Task: estimate the r²SCAN+U result for Mn3Ta6O11 (P-3m1).
Answer: calculated min. direct gap 1.07 eV

Task: estimate the HSE06 hybrid DFT result for CsSn2GeSb3 (Pnma).
Answer: calculated min. direct gap 1.08 eV, crystal density 5.22 g/cm^3 and formation energy with respect to competing phases 31 meV/atom

Task: estimate the HSE06 hybrid DFT result for Ge2TeSe (R3m).
Answer: calculated min. direct gap 0.90 eV

Task: estimate the HSE06 hybrid DFT result for Rb6Bi2O (R-3).
Answer: calculated min. direct gap 0.62 eV

Q: What does r²SCAN+rVV10 give for GaIrSe3 (C2/m)?
A: The calculated min. direct gap is 0.74 eV.

Q: What does HSE06 hybrid DFT give for TiFeRhAl (F-43m)?
A: The calculated min. direct gap is 1.29 eV.

Task: estimate the r2SCAN meta-GGA result for LiAgGe2Cl6 (Pa-3).
Answer: calculated min. direct gap 3.55 eV

Task: estimate the r²SCAN+rVV10 result for AuScO2 (R-3m).
Answer: calculated min. direct gap 2.22 eV